DFT results

CuAg2Sb (Pmm2) by SevenNet-l3i5 (machine-learned potential) => bulk modulus 74 GPa
SnAgNi2 (Fm-3m) by PBEsol => bulk modulus 159 GPa
HgCd2MgSe4 (Amm2) by PET-MAD-S 1.6 (machine-learned potential) => bulk modulus 47 GPa
C3Si (P-4m2) by r2SCAN => bulk modulus 288 GPa
RbLiO (P63/mmc) by MACE-MPA-0 (machine-learned potential) => bulk modulus 47 GPa
Mg3PAs (Pmm2) by PET-OMat-S (machine-learned potential) => bulk modulus 48 GPa
CrZrNbN3 (I4mm) by SevenNet-0 (machine-learned potential) (remark: not the ground state) => bulk modulus 271 GPa
sodium nitride (P6_3/mmc) by PET-OMAD-S (machine-learned potential) (remark: doubtful: the cell is unstable against strain in DFT) => bulk modulus 31 GPa